DFT results

Crystal	Space group	System	Functional	Remark	Calculated energy gap [eV]
(0001) Pt3 Te8 surface	R-3	3.6 Å slab	HISS	doubtful	0.4